formula	system	functional	remark	abs. face-to-face vacuum-level offset [eV]
substrate-free TiO2 film (tetragonal rutile, P42/mnm) with (001) orientation and 10 layers of cations	cell: 2×2, cell area: 84 Å², NH3 uptake: 2 per face per cell	LDA on r2SCAN+rVV10 geometries	not checked against measurements; sensitive to the arrangement of H	0.00
M-phase (P21/c) Hf0.5Zr0.5O2 (100) film with 6 layers of metal ions and vacuum on both sides	hafnium and zirconium occupying alternate planes, 1 HF added to each face of the 27 Å² cell	r2SCAN on r2SCAN+rVV10 geometries	not checked against measurements; sensitive to the arrangement of H	0.00